First-principles data

amorphous InGaZnO4 cooled from the melt at 270 K/ps, O atom (bonded to 2 Ga and 1 Zn; 3.22 Å from the defect) at an O vacancy (charge 0; the missing O was bonded to 1 In and 2 Zn; nearest metals Zn at 1.7 Å, Zn at 1.7 Å, In at 2.5 Å, Ga at 3.6 Å and Zn at 3.6 Å) by r2SCAN meta-GGA (remark: not checked against measurements; a learned potential made the glass; with the core hole its sign may differ) => initial-state oxygen 1s core-electron binding energy minus its mean value in the film without defects 0.11 eV, O 1s binding energy shift in the initial-state approximation, relative to the same atom without the defect -0.11 eV
free-standing (-101) slab of monoclinic (P21/c) Hf0.5Zr0.5O2 with 8 cation layers, alternating Hf/Zr layers, 1 substitution(s) of 2 F for one O per 35 Å² cell on each side by r2SCAN+rVV10 (remark: not checked against measurements; the k-mesh can miss a band edge) => E_vac − E_VBM averaged over both surfaces 8.68 eV, electron affinity averaged over both surfaces 4.25 eV, calculated electronic band gap (counting any surface states) 4.43 eV
methylated amorphous SiO2 (a model of SiOCH), with 2.8 Si-CH3 and 1.4 OH per nm², carrying the product of O-H* + Ru(tmm)(CO)3 → O-Ru(CO)3(tmm·H)*, reaction Ru(CO)3(tmm·H)* + H2 → RuH(CO)3* + tmm·H2, 1.45 nm² slab cell, gas phase at 10 Pa by transition-state theory on r2SCAN+rVV10 (remark: not checked against measurements; one patch of a glass that a learned potential made; the precursor's own reaction is doubtful; the slab may have a lower form) => log10 of the site-normalized net reaction rate in s⁻¹ at 150 °C, with competing channels neglected -10.6, log10 of the site-normalized net reaction rate in s⁻¹ at 250 °C, with competing channels neglected -8.1, log10 of the site-normalized net reaction rate in s⁻¹ at 350 °C, with competing channels neglected -6.3, log10 of the site-normalized net reaction rate in s⁻¹ at 450 °C, with competing channels neglected -5.1
O-terminated TiN(111) with 1 ML O on the sites of the next N layer and H on 1/3 of the O atoms, bis(cyclopentadienyl)cobalt adsorbed, 0.93 nm² slab cell, gas phase at 10 Pa by transition-state theory on r2SCAN+rVV10 (remark: not checked against measurements) => log10 of the equilibrium fractional coverage of the molecular (non-dissociated) precursor state at 250 °C, ignoring its reactions -5.7
S at the Σ3 (112)[1-10] symmetric tilt grain boundary in fcc Ir, one solute atom per 0.72 nm² by r2SCAN meta-GGA (remark: not checked against measurements) => E(solute at its as-cleaved free-surface site) − E(solute on a substitutional site in bulk Ir) -3.71 eV
O(2×2)/Ru(0001) surface with hcp-site O at 1/4 ML coverage, O atom (in ClMoO2; bonded to Mo) of the adsorbed product of the step MoO2Cl2 → MoO2Cl* + Cl*, areal coverage of 0.99 per square nanometer by r2SCAN ΔSCF on r2SCAN+rVV10 geometries (remark: its lab check passed, but had no case like this; the product may have lower forms) => binding energy Eb of the oxygen 1s level with respect to the Fermi energy after calibration to one experimental line 529.65 eV
the reaction SiHF2* → SiF2* + H* on Mo(111) by harmonic transition-state theory on RPBE//rev-vdW-DF2 => log₁₀ of the forward rate constant kf (s⁻¹) at 200 °C 10.5, log₁₀ of the forward rate constant kf (s⁻¹) at 300 °C 11.0, log₁₀ of the forward rate constant kf (s⁻¹) at 400 °C 11.4, log10 kb (s⁻¹ per site, unit coverages) at 300 °C 9.2
m-HfO2, H_O center, O_3c site, defect charge +1, N_def = 1×10²⁰ cm⁻³, scattering by carriers omitted, BTE-RTA, 300 K by r2SCAN + T-matrix and Boltzmann transport (remark: this method missed its lab check on dopants that give free carriers; the defect's scattering is probably a little low; the host's anharmonic force constants fit less well than usual) => 50% accumulation frequency of the lattice thermal conductivity 2.2 THz, phonon MFP at 50% thermal conductivity accumulation 39 nm
SF6/β-Ga2O3(010) adsorption system, bare surface, adsorbed without dissociation, 0.73/nm² by r2SCAN+rVV10 (remark: the surface is metastable, as it has a lower form) => deformation energy of the surface 0.01 eV, energy cost of distorting the adsorbate from its free geometry to its adsorbed geometry 0.04 eV, interaction energy between the distorted adsorbate and distorted surface -0.52 eV, ΔEc,nl on adsorption (nonlocal dispersion term) -0.27 eV
MoOBr adsorbed on Si-terminated Mo3Si(110) by detailed balance with unit sticking on rev-vdW-DF2 (remark: this method missed its lab check on binding energies) => common logarithm of the desorption rate coefficient k_des in s⁻¹ at 200 °C -36.7, common logarithm of the desorption rate coefficient k_des in s⁻¹ at 300 °C -27.1, common logarithm of the desorption rate coefficient k_des in s⁻¹ at 400 °C -20.3
4H-SiC, F_C–v_Si pair, 4H, q = -1, Si site (4 × C at 1.88–1.89 Å) + C site (4 × Si at 1.88–1.90 Å) by r2SCAN meta-GGA (remark: such values missed their lab check) => C 1s binding energy shift relative to defect-free bulk in the initial-state approximation (single atom 2.5 Å from the defect centre) -1.99 eV, ΔEB(C 1s) relative to the perfect crystal (initial state, mean of 2 atoms 2.6 Å from the defect centre) -2.19 eV, ΔEB(C 1s) relative to the perfect crystal (initial state, mean of 2 atoms 3.1 Å from the defect centre) -0.01 eV, ΔEB(C 1s) relative to the perfect crystal (initial state, mean of 2 atoms 3.8 Å from the defect centre) 0.17 eV
Al/Sc-terminated Al3Sc(111) with one Al atom 4.9 Å below the surface replaced by Pd by BEEF-vdW on rescaled rev-vdW-DF2 geometries (remark: the same calculation in rev-vdW-DF2 missed its lab check on pure metals) => energy to replace one aluminum atom with palladium using the elemental solids as reservoirs -0.83 eV
F/Si(100)-(2×1) with F-Si-Si-F dimers, etch step (*Ge)(*Si)(*SiF)SiF + F2(g) → (*Ge)(*SiF)SiF2 + *SiF (F2 breaking the Si-Si back bond; Ge in place of one of the site's Si neighbours), lateral cell size: 1.18 nm² by RPBE//r2SCAN+rVV10 (remark: not checked against measurements) => ΔE (separated reactants → product) -6.17 eV
wurtzite Al0.75Sc0.25N with Hf on 8.33% of the cation sites and C on 8.33% of the anion sites, stress-free, one quasi-random Al32Sc12Hf4C4N44 cell, single domain by DFT-LDA (remark: not checked against measurements) => piezoelectric stress coefficient e33 2.90 C m⁻², piezoelectric stress coefficient e31 -0.84 C m⁻², piezoelectric stress coefficient e15 -0.24 C m⁻², e31,f -2.76 C m⁻²
reaction Al(CH3CH(CH2)CH3)(iPr-amd)* → Al(CH3CH(CH2)CH3)* + iPr-amd* on Al/Ni-terminated NiAl(110), iPr-amd: N,N'-diisopropylacetamidinate by harmonic transition-state theory on rev-vdW-DF2 (remark: this method missed its lab check on barriers; the saddle has no imaginary mode on a rigid slab; DFT didn't follow the whole path) => log₁₀ of the forward rate constant kf (s⁻¹) at 200 °C 3.9, log₁₀ of the forward rate constant kf (s⁻¹) at 300 °C 5.6, log₁₀ of the forward rate constant kf (s⁻¹) at 400 °C 6.7, log10 kb (s⁻¹ per site, unit coverages) at 300 °C 8.7
acid-hydrolytic rupture of the Si–N linkage of Si(NH2)2F-NHSiH3 (a molecular model of silicon nitride) by H3O⁺ in aqueous media, 1 further explicit water, etchant at 1 mol/L, associative path by ωB97M-V/SMD//B3LYP-D4 (remark: this method missed its lab check; the change with temperature is unreliable; probably overstates the barrier, as another protonated group would leave first; with so few waters the separated reactants lie too high, so the etchant seems too reactive; ωB97M-V's Si-N barriers are far below those from measured etch rates) => effective activation Gibbs energy at 80 °C (maximum rise above the lowest preceding minimum, reactants included) 76.6 kJ mol⁻¹, log10 of the reaction rate per bond in 1/s from the Eyring equation at 80 °C with 1 M etchant 1.5, effective activation Gibbs energy at 160 °C (maximum rise above the lowest preceding minimum, reactants included) 79.5 kJ mol⁻¹, log10 of the reaction rate per bond in 1/s from the Eyring equation at 160 °C with 1 M etchant 3.4
gas-phase reaction SiF4 → SiF3 + F by r2SCAN-D4//PBE0-D3(BJ) => reaction enthalpy for bond cleavage at 298 K 664.1 kJ mol⁻¹